[ωB97M-V//r2SCAN+rVV10 with a CCSD(T) cluster correction] α-cristobalite SiO2(101) with 4.9 single silanols per nm², reaction O-SiH2(NEt2)* + H → O-SiH(NEt2)* + H2 (hydrogen abstraction by a radical; following O-H* + SiH2(NEt2)2 → O-SiH2(NEt2)* + HNEt2; the grafted Si is bonded to one O of the surface), 1.63 nm² cell (remark: not checked against measurements; no saddle was found): ΔE‡_overall, largest rise from any state to a subsequent one, desorption step included = 0.06 eV
[HSE06+rVV10 on r2SCAN+rVV10 geometries] one Pb atom on free-standing monolayer h-BN with a four-atom hole (one B and its three neighbours) (remark: the same calculation in r2SCAN+rVV10 missed its lab check; the path didn't fully converge): energy at the top of the pass-through barrier, relative to the atom far from the sheet = 1.90 eV, energy at the top of the pass-through path measured from the adatom state on the pristine monolayer = 2.41 eV
[r2SCAN+rVV10] non-crystalline Si3N4 with 4.3 surface NH2 and 4.3 surface NH per square nanometer, reaction [CH3O3S]* + Ru(tmm)(CO)3 → [CH3O3S]Ru(tmm)(CO)2* + CO (Ru(tmm)(CO)3 = tricarbonyl(trimethylenemethane)ruthenium) at a full inhibitor layer of methanesulfonic acid (bound by MeSO3H + NH2* → CH3SO3* + NH3; 3.4 per nm²), lateral cell area: 1.16 nm² (remark: not checked against measurements; an unconfirmed saddle; its edge-sharing tetrahedra may be unusually reactive; one patch of a glass that a learned potential made; the slab has a lower form): energy of the transition state with respect to the separated reactants = 1.30 eV, activation energy from the adsorbed state = 1.98 eV
[DFT-r2SCAN] Cl_O in amorphous In-Ga oxide (In:Ga = 1:5), site: O, original coordination: 2 Ga (1.87, 1.89 Å) + 1 In (2.13 Å), Fermi level: CBM, reference states: ½Cl2 and ½O2 (remark: a learned potential made the glass; not checked against measurements; one site in one model; includes a lasting rearrangement of the glass): formation energy at charge +1 = 1.91 eV, formation energy at charge -1 = 3.04 eV
[ωB97X-D3(BJ)] gaseous ZrCl2(NEt2), name: dichloro(diethylamido)zirconium: zero-point energy = 3.854 eV
[r2SCAN molecular dynamics] initially clean W(110) surface with O at a coverage of 3.5 × 10¹⁴ cm⁻², recoil ejection of O from the surface, single recoil event of 7.79 eV, outermost O knocked outward at 0° to the surface normal, 3 O-W bonds to the substrate, 0.85 nm² supercell at 0 K: elevation of O relative to its starting height at an elapsed time of 5.76 fs = 0.54 Å, elevation of O relative to its starting height at an elapsed time of 12.8 fs = 1.06 Å, elevation of O relative to its starting height at an elapsed time of 22.95 fs = 1.58 Å, elevation of O relative to its starting height at an elapsed time of 34.67 fs = 2.02 Å, elevation of O relative to its starting height at an elapsed time of 52.25 fs = 2.53 Å, elevation of O relative to its starting height at an elapsed time of 73.25 fs = 3.03 Å
[ωB97M(2)//PBE0-D3(BJ)] gas-phase reaction Sn(OEt)4 → Sn(OH)(OEt)3 + C2H4 (remark: not checked against measurements): enthalpy of activation, ΔH‡, at T = 298 K for one step = 251.4 kJ mol⁻¹
[optB88-vdW//rev-vdW-DF2] surface reaction Mo(PF3)4_ads → Mo(PF3)3_ads + PF3_ads on Mo3Si(110), Si termination (remark: this method puts whole depositions too far uphill): energy of reaction with all species adsorbed separately = -1.15 eV
[ωB97X-D3(BJ)] reactant complex of the gas-phase oxidative addition Rh(EtCp) + HCl → RhH(EtCp)Cl, total spin 1: ΔS with respect to the free reactants at 298 K and 1 bar = -123.2 J/(mol K), net charge of the first reactant fragment from Hirshfeld population analysis = -0.16 e, N_α − N_β on the first reactant fragment = 1.94
[r2SCAN+rVV10] perovskite SrTiO3 with 4 La for Sr and 4 Sc for Ti in 8 formula units, one quasi-random cell, stress-free, space group P1 (remark: not checked against measurements): O character of the VBM = 0.94, Ti weight at the conduction band minimum (CBM) = 0.84, O weight at the conduction band minimum (CBM) = 0.09
[rev-vdW-DF2] solid W(C5H12N2S)(CO)5 (C5H12N2S has SMILES CN(C)C(=S)N(C)C), molecular crystal in the P21/c structure, primitive cell of 4 formula units (remark: this method missed its lab check on differences between like compounds; melting and decomposition are ignored; this method overstates metal-organics' vapor pressures, on average over tenfold; this functional's sublimation energies depend on the pseudopotentials): vapour pressure at 25 °C expressed as log₁₀(p/Pa) = -4.1, vapour pressure at 100 °C expressed as log₁₀(p/Pa) = 0.5, vapour pressure at 150 °C expressed as log₁₀(p/Pa) = 2.6, vapour pressure at 200 °C expressed as log₁₀(p/Pa) = 4.2, T_sub(P_vap = 1 Torr) = 412 K
[B3LYP-D4/C-PCM] the intermediate in the aqueous cleavage of the Si-N bond of Si(OH)3-NH2 (a cluster model of silicon nitride) by H3PO4, 3 further explicit waters, etchant at 1 mol/L, associative path; at this point: adduct: distance between the central Si and the leaving N = 1.956 Å